## interstitial O in the near-interface region of the Al$_{2}$O$_{3}$/Al$_{0.25}$Ga$_{0.75}$N(0001) system, 0.5 Å into the Al0.25Ga0.75N from interface 1, the Ga face, (0001), of Al0.25Ga0.75N against Al2O3, bonded to 1 Al + 3 Ga at charge +2, bonded to 1 Al + 2 Ga at charge -2
HSE06 results
remark: one site in one model; includes a wider rearrangement of the stack; the defect moves or rebonds away from this site; its depth differs with its charge; this method missed its lab check; includes rebonding
mass-weighted structural difference between the equilibrium geometries in charge states 0 and -2: 14.7 amu^½ Å

## the reaction H2* → 2 H* on Ir(111) precovered with 5.8 N per nm², 1.03 nm² cell
harmonic transition-state theory on optB88-vdW//rev-vdW-DF2 results
remark: the same calculation in rev-vdW-DF2 missed its lab check on clean surfaces' barriers; the saddle is mainly another motion than the bond's breaking
log10 of the reverse rate constant in s⁻¹ at 300 °C, per site at unit coverages: 8.4
common logarithm of the reaction probability per surface collision from the gas phase at 300 °C, layer blocking not included: -0.2

## one Sc atom on free-standing monolayer 1T-HfS2 with one S vacancy in the upper face, at the transition state for passing through
r²SCAN+rVV10 results
height above the mid-plane of the sheet: 0.56 angstrom
Bader charge on the Sc atom: 1.60 e
r$_{min}$(Sc–S): 2.42 angstrom
r$_{min}$(Sc–Hf): 2.88 angstrom
sheet distortion energy (E$_{dist}$): 4.35 eV

## S at the Σ3 (112)[1-10] symmetric tilt grain boundary (coherent twin) in bcc W, substitutional solute on the W site, 2.71 atoms nm⁻²
PBEsol + SOC + Landauer transport results
remark: the same calculation in r2SCAN missed its lab check on pure metals' clean boundaries; may not be converged
impurity-induced excess boundary resistance (resistance × area): 0.28 fΩ m²
areal resistance: 1.47 fΩ m²
average electron reflection coefficient: 53.5 %
Landauer conductance divided by cross-sectional area: 0.3635 ×10¹⁵ S/m²

## 4H-SiC, nitrogen interstitial defect, spin state with total moment 1 μB for defect charge 0 and 0 μB for defect charge -1, metastable form of the defect at charge 0
HSE06 results
remark: the carrier moves to other atoms on the way, and a lower barrier may exist; the carrier changes its orbital on the way; such barriers missed their lab check, and real ones can be far lower
classical h⁺ capture barrier (CCD curve crossing, q$_{initial}$ = -1): 0.60 eV
Marcus-theory energy barrier to hole capture, initial charge -1: 0.06 eV

## wurtzite GaN (P63mc), Cd on Ga's site next to In on Ga's site, charge 0, spin 1/2, about Cs symmetry, nucleus: Ga with 4 N at 1.93 to 1.95 Å, 1.95 Å from the atom with the most spin, mean of 2 alike
DD-PBE0 on HSE06 geometries results
C$_{Q}$(⁶⁹Ga): 13.1 MHz
N↑ − N↓ in the atom's Voronoi cell: -0.004 electrons

## reaction Ru(Me-amd)2(CO)2* → Ru(CH3NC(CH3)NCH2)(Me-amd)(CO)2* + H* on Ru(0001) precovered with 10.1 H per nm², 1.59 nm² cell, Me-amd: N,N'-dimethylacetamidinate
harmonic transition-state theory on optB88-vdW//rev-vdW-DF2 results
remark: the same calculation in rev-vdW-DF2 missed its lab check on clean surfaces' barriers; a stray imaginary mode, so a lower structure may lie near; the search may have missed a lower arrangement of the layer; may be too fast, as any rise to the separated fragments isn't counted
base-10 logarithm of the forward reaction rate constant in s⁻¹ at 200 °C: 7.3
base-10 logarithm of the forward reaction rate constant in s⁻¹ at 300 °C: 8.4
base-10 logarithm of the forward reaction rate constant in s⁻¹ at 400 °C: 9.2

## ZrCl$_{4}$ on bare Si(111)-(2×2) featuring adatoms and rest atoms, coverage 0.65 × 10¹⁴ cm⁻², molecular state
r²SCAN+rVV10 results
remark: partly dissociated, with a bond stretched by over 18%; at best metastable, as a reacted form is lower in r2SCAN+rVV10
net Bader charge of the adsorbate: -0.46 e
VL shift upon adsorption: 0.20 eV

## InSb (F-43m) with Be replacing 3.12% of the In atoms (4.5×10²⁰ cm⁻³), neutral dopants in a periodic supercell, undoped r2SCAN+rVV10 lattice parameters
r²SCAN results
remark: not checked against measurements
change in Fermi level penetration into the valence band caused by the spin–orbit interaction (undoped host, rigid-band model, matched hole concentration): 0.161 eV

## zinc-blende AlAs (F-43m), aluminum vacancy defect, net spin moment: 2 μB for charge -1, 1 μB for charge -2
r²SCAN results
remark: the spin is unsure; other motions may carry the capture; such barriers missed their lab check, and real ones can be far lower
Marcus-theory energy barrier to hole capture, initial charge -2: 0.61 eV

## periodic (111) heterostructure of alternating BaTiO$_{3}$ and BaZrO$_{3}$ perovskite layers, 3 and 1 cation planes in turn, stress-free, space group Cm, pseudocubic axes a ≤ b ≤ c
LDA results
remark: not checked against measurements; functionals give different space groups
average polar displacement of Ti along a: 0.032 angstrom
mean Ti polar displacement along the b axis: 0.032 angstrom
average c-axis polar displacement of titanium atoms: 0.053 angstrom

## loss of one H atom from adsorbed AlH(CH$_{3}$)$_{2}$Cl to the surface, forming Al(CH$_{3}$)$_{2}$Cl* and H*, on Al-terminated NiAl(100)
RPBE//rev-vdW-DF2 results
remark: a bond is so stretched that an adsorbate may be little more than its pieces
activation energy from the adsorbed reactant: 0.67 eV

## OH-terminated α-cristobalite SiO$_{2}$(101) bearing 4.9 single Si–OH groups per square nanometer, F atom (in F4W; bonded to W; one of 2 alike) of the adsorbed product of the step O-H* + O-WF5* → (O)2WF4* + HF (earlier: WF6 binds at O-H and loses F as HF), coverage = 0.61/nm2
PBEsol ΔSCF on r²SCAN+rVV10 geometries results
remark: not checked against measurements; the product may have lower forms; less sure, as electrons probably drifted into a level that the hole pulls down
F 1s binding energy shift relative to F bonded to W in gas-phase WF$_{6}$: -1.97 eV

## adsorbed CHCHCHCHCCHCH → adsorbed CHCHCCHCCHCH + adsorbed H on η2-CuAl(001) with Al/Cu termination, lattice axes labelled so that b < c < a
harmonic transition-state theory on rev-vdW-DF2 results
remark: this method missed its lab check on barriers
base-10 logarithm of the forward reaction rate constant in s⁻¹ at 200 °C: 3.9
base-10 logarithm of the forward reaction rate constant in s⁻¹ at 300 °C: 5.6
base-10 logarithm of the forward reaction rate constant in s⁻¹ at 400 °C: 6.8
log10 of the reverse rate constant in s⁻¹ at 300 °C, per site at unit coverages: 3.7

## ordinary Ge–Ge bond in the vicinity of the Ge(001)/GeO$_{2}$ interface, 1.1 Å into the Ge from interface 1, total charge 0, reaction: Ge-Ge + HCl → Ge-Cl + H-Ge
r²SCAN results
remark: one path at one site in one model; may include a change elsewhere in the stack; an end point may not be fully relaxed; not checked against measurements
activation barrier in the forward direction: 1.84 eV

## elementary step MoO$_{2}$Br$_{2}$* → MoOBr$_{2}$* + O* on CH$_{3}$-covered Mo(321) with 7.2 preadsorbed CH$_{3}$ per nm², slab area 1.11 × 10⁻¹⁴ cm² per cell
harmonic transition-state theory on rev-vdW-DF2 results
remark: this method missed its lab check on clean surfaces' barriers; the barrier may be too high, as the path starts above the reactants' lowest state; the layer rearranges into a higher form than its reference, and a lower one may exist; the search may have missed a lower arrangement of the layer; may be too fast, as any rise to the separated fragments isn't counted
common logarithm of the reaction probability per surface collision from the gas phase at 300 °C, layer blocking not included: 0.0

## zinc-blende GaAs (F-43m), Si on Ga's site next to a vacancy of Ga, charge -2, Cs symmetry, local vibrational mode: the highest of 3
r²SCAN results
harmonic vibrational frequency shift on substituting ³⁰Si for the defect's ²⁸Si: -10.7 cm⁻¹

## free-standing rutile (P42/mnm) TiO$_{2}$(110) slab with 6 cation layers, 2×1 cell, bare, 1 Be and 1 V_O per 38 Å² cell with Be substituted for Ti, dopants in the outermost cation layer
LDA on r²SCAN+rVV10 geometries results
remark: not checked against measurements
solution energy (taking up wurtzite BeO and giving off rutile TiO2): 1.274 eV per Be
doping-induced change in the vacuum level difference (dopant-side surface minus opposite surface): 0.09 eV

## zinc blende AlN with Sr on 4.17% of the cation sites and Zr on 4.17% of the cation sites, stress-free, one quasi-random Al44Sr2Zr2N48 cell
r²SCAN+rVV10 results
remark: not checked against measurements
a-axis lattice parameter: 4.437 angstrom

## amorphous In-Zn-O with In:Zn = 5:1, O atom (bonded to 2 In and 1 Zn; 2.73 Å from the defect) at interstitial H (charge +1; as a hydroxyl; nearest metals Zn at 2.5 Å, In at 2.6 Å, In at 2.6 Å, In at 3.0 Å and Zn at 3.2 Å)
r²SCAN results
remark: not checked against measurements; a learned potential made the glass; without the cell's charged background, about 0.2 eV higher per unit of positive charge; with the core hole its sign may differ
initial-state contribution to the O 1s binding energy shift from the average over O atoms in the defect-free film: -0.48 eV
initial-state O 1s core-level shift (CLS) from the same atom's binding energy in the pristine structure: 0.18 eV

## ordered Sc$_{0.125}$Al$_{0.875}$N (Cm), gold interstitial defect, atomically ordered alloy
HSE06 results
remark: a lower state may be missing; a charge may not be stable; this method missed its lab check
lower limit of the stable charge states: -3 e

## AlH(CH$_{3}$)$_{2}$* dissociation to Al(CH$_{3}$)$_{2}$* and H* on the Al/Rh-terminated RhAl(110) surface at a preadsorbed Cl coverage of 5.9 nm⁻², slab area 1.01 × 10⁻¹⁴ cm² per cell
r²SCAN+rVV10//rev-vdW-DF2 results
remark: the same calculation in rev-vdW-DF2 missed its lab check on clean surfaces' barriers; the layer rearranges into a higher form than its reference, and a lower one may exist; the clean surface's value is doubtful
change in transition-state energy from the clean surface, with both energies relative to the gas: 0.18 eV

## baddeleyite-type HfO$_{2}$, complex of hafnium-site indium and hafnium-site indium, charge -1, spin 1/2, about C1 symmetry, nucleus: Hf with 7 O at 2.04 to 2.22 Å, 2.12 Å from the atom with the most spin
HSE06 results
remark: this charge is never the stable one; the isotropic part lacks core polarization
isotropic hyperfine coupling constant of ¹⁷⁷Hf: -20.1 MHz
¹⁷⁷Hf dipolar HFC A$_{dip}$ (A∥ = A$_{iso}$ + 2A_dip): -0.77 MHz

## zinc-blende InP (F-43m), complex of indium-site cadmium and phosphorus-site sulfur, most favourable atomic arrangement for each defect charge
r²SCAN results
Ω$_{rel}$ at q = 0: 0.3 Å^3
strain derivative of the formation energy in charge state 0 under tensile biaxial strain in the (001) plane: -1 meV/%
lowest slope of formation energy vs. tensile strain among defect orientations, uniaxial stress along [110], charge 0: -2 meV/%
highest slope of formation energy vs. tensile strain among defect orientations, uniaxial stress along [110], charge 0: 0 meV/%